Computed values

langasite-type HfGa5La3O14; HSE06; calculated Eg (direct) 5.61 eV; calculated SOC-corrected band gap 5.57 eV
AlBePTe in R3m; HSE06; calculated Eg (direct) 2.76 eV; density 3.78 g/cm3
TaLiSF4 in P4/nmm; r2SCANh; calculated Eg (direct) 5.14 eV; calculated SOC-corrected band gap 4.73 eV; density 4.15 g/cm3; E_compound − E_competing phases 46 meV atom⁻¹
RbTiO(NO3)3 in P21; r2SCAN+rVV10; calculated Eg (direct) 2.89 eV
SnGe5Si4 in P21; HSE06; calculated Eg (direct) 0.90 eV; density 4.37 g/cm3; E_compound − E_competing phases 46 meV atom⁻¹
Sr2(O2)F2 in C2/m; HSE06; calculated Eg (direct) 5.31 eV; calculated SOC-corrected band gap 5.01 eV
MgH2 in Cmce; HSE06+D3; calculated Eg (direct) 4.59 eV; density 1.41 g/cm3; E_compound − E_competing phases 86 meV atom⁻¹ [lab value: MgH2 (tetragonal, P42/mnm): density 1.45 g/cm³ (298 K)]
δ-gallium oxide; HSE06; calculated Eg (direct) 4.44 eV [lab value: Ga2O3 (β, C2/m): smallest direct gap 4.9 eV (ARPES)]
AgCuSc2Te4 in R3m; HSE06; calculated Eg (direct) 1.58 eV; density 5.77 g/cm3; E_compound − E_competing phases 17 meV atom⁻¹
SnLi3Sb3Te7 in R3; HSE06; calculated Eg (direct) 0.99 eV
palladium(II) bromide in Pnma; HSE06; calculated Eg (direct) 2.29 eV
NbTa3CaSrSi8O28 in P1; HSE06; calculated Eg (direct) 5.23 eV
elpasolite BiNaCs2F6 in Fm-3m; HSE06; calculated Eg (direct) 6.68 eV
magnesium diselenite in Pbcn; HSE06; calculated Eg (direct) 4.38 eV; calculated SOC-corrected band gap 4.37 eV
CoRuSi2 in P21; r2SCAN; calculated Eg (direct) 0.12 eV
kesterite copper magnesium tin selenide; HSE06; calculated Eg (direct) 0.97 eV; calculated SOC-corrected band gap 0.89 eV